Formula	Case	Method	Remark	Shortest bond length O-Al [Å]	Longest bond length O-Al [Å]	Bond length O-Zn (to the adsorbate) [Å]
pristine (0001) facet of α-phase Al2O3	surface O atom (bonded to 3 Al, and to Zn of the adsorbate; 0.2 Å below the adsorbate-free surface's top heavy atom; one of 3 alike) beside reacted ZnEt2 (split into C2H5Zn (on O) and C2H5 (on Al)), coverage 0.73 per nm²	r2SCAN+rVV10	other products may be lower	1.73	1.97	2.15